## 3R-AgRhO₂
DFT-PBEsol results
G-modulus: 41 GPa
modulus of elasticity: 113 GPa